Calculated properties

Compound	Space group	Method	Result
Ba6TiO8	#225	r2SCAN meta-GGA	Hill-averaged shear modulus GH 42.89 GPa; Young's modulus (Voigt–Reuss–Hill average) 109.8 GPa; elastic tensor component C12 52.42 GPa; elastic tensor component C44 40.73 GPa; Poisson's ratio (Voigt–Reuss–Hill average) 0.280
Co3Zn2Al	#139	GGA-PBEsol	density 8.205 g/cm^3; average nearest-neighbor distance ⟨dNN⟩ 2.441 Å; a 3.994 Å; c lattice constant 16.98 Å; average Zn-site bond length (8 nearest neighbors) 2.449 Å
ordered Sn2SiTe0.5Se0.5	#187	MS1	V/N 24.7 Å³ per atom
dicobalt nitride	#136	HSE06 hybrid DFT	calculated electronic band gap 0.00 eV